Crystal & Symmetry & Method & Spin-only magnetisation [T] \\
\hline
intermetallic FeRh$_{5}$Al$_{4}$ & P4/mmm & r²SCAN + SOC & 0.38 \\